Calculated properties

Within r2SCAN+D3(BJ), ordered GaP0.25As0.75 (Pm) (remark: doubtful: it includes the strain energy of another functional's geometry) is found to have a formation enthalpy of -0.44 eV atom⁻¹.
Within DFT-LDA, chalcopyrite MgSiSb2 is found to have a formation enthalpy of -0.01 eV atom⁻¹.
Within AM05, Ba2LuFeO6 (Fm-3m) (remark: not the ground state; doubtful: it includes the strain energy of another functional's geometry) is found to have a formation enthalpy of -2.67 eV atom⁻¹.
InGaAlP2As (Cm) was studied in r2SCAN meta-GGA, where its formation enthalpy equals -0.51 eV atom⁻¹.
V2Mn3 (I4/mmm) was studied in PET-OMat-S (machine-learned potential), where its formation enthalpy equals -0.20 eV atom⁻¹.
In2SbTe (P4/mmm) was studied in HSE06 hybrid DFT, where its formation enthalpy equals -0.21 eV atom⁻¹.
AlSBr (C2/m) was studied in DFT-LDA (remark: doubtful: it includes the strain energy of another functional's geometry), where its formation enthalpy equals -1.26 eV atom⁻¹.
Fe2Pd3Zn (P4/mmm) was studied in DFT (PBEsol), where its formation enthalpy equals -0.20 eV atom⁻¹.
Within r2SCAN meta-GGA, Mg3P2 (magnesium phosphide) (P-3m1) is found to have a formation enthalpy of -0.78 eV atom⁻¹. Experiment gives Mg3P2 (cubic, Ia-3) a formation enthalpy of -466 kJ/mol.
Ni2CuTi (I4/mmm) was studied in PET-OMat-S (machine-learned potential), where its formation enthalpy equals -0.35 eV atom⁻¹.
ordered LaHf0.5Zr0.5Ge (Immm) was studied in BEEF-vdW, where its formation enthalpy equals -0.60 eV atom⁻¹.
Within HSE06 hybrid DFT, In2PBi (I-42d) is found to have a formation enthalpy of -0.16 eV atom⁻¹.